DFT results

| compound | space group | case | theory | remark | result |
|---|---|---|---|---|---|
| TaVO5 | P21/m | +2.25% shear strain between [010] and [001] | PBE | - | hole conductivity effective mass (directional harmonic mean) 2.916 m0; strain energy per atom 0.397 meV/atom; shear stress component 0.504 GPa |
| Mg6O7Zn | R-3m, No. 166 | +1% [11-20] uniaxial strain | PBEsol | - | hole conductivity effective mass (directional harmonic mean) 1.593 m0; strain energy per atom 0.812 meV/atom; uniaxial stress (+ tensile, − compressive) 2.781 GPa |
| BaHf2O6Sr | P4/mmm, No. 123 | +2% [001] uniaxial strain | AM05 | doubtful | hole conductivity effective mass (directional harmonic mean) 1.226 m0 |
| AlC2CuO6 | R-3, No. 148 | - | PBEsol | doubtful | hole conductivity effective mass (directional harmonic mean) 5.438 m0 |
| Sn3GeSi2N8 | Pm | - | PBE | doubtful | hole conductivity effective mass (directional harmonic mean) 1.960 m0 |
| CdMnSeTe | R3m, No. 160 | uniaxial [0001] strain of +2%, laterally clamped | PBEsol | not the ground state | hole conductivity effective mass (directional harmonic mean) 0.109 m0; highest spin moment of any atom 4.263 μ_B; strain energy per atom 2.261 meV/atom; uniaxial stress (+ tensile, − compressive) 1.341 GPa |
| F5P | P63/mmc, No. 194 | - | PBEsol+D3(BJ) | doubtful | hole conductivity effective mass (directional harmonic mean) 7.369 m0 |
| Cd2MgS4Zn | P3m1, No. 156 | - | PBE | - | hole conductivity effective mass (directional harmonic mean) 0.427 m0 |
| tetragonal F6KSb | P42/mcm, No. 132 | pressure: 5 GPa | WC | - | hole conductivity effective mass (directional harmonic mean) 4.956 m0 |
| Ca2O6SnTi | Fm-3m, No. 225 | - | LDA | doubtful | hole conductivity effective mass (directional harmonic mean) 1.052 m0 |
| PtS2Se2Zr | - | atomically thin sheet, uniaxial strain of +4.5% parallel to the shortest primitive vector | WC | - | hole conductivity effective mass (directional harmonic mean) 0.604 m0 |
| SrPbTi2O6 | P4/mmm | +2.4% biaxial strain in the (001) plane, other dimensions held | r2SCAN | doubtful | hole conductivity effective mass (directional harmonic mean) 1.662 m0 |